Simulation summary

PBEsol (partly with r2SCAN force constants) + T-matrix and Boltzmann transport predicts that the Co_Si defect in 4H-silicon carbide (4H polytype, hexagonal silicon site, q = -2, 3 unpaired spins, without phonon-carrier scattering, defect density 1e20 cm⁻³, orientation-averaged) (remark: the same calculation in r2SCAN missed its lab check on dopants that give free carriers; the defect's scattering is probably a little low; leaves out scattering by the defect's spin or reorientation; from a small supercell, whose images affect the defect strongly) has a lattice thermal conductivity at 300 K (with only the defect's force-constant change) of 286 W/(m K).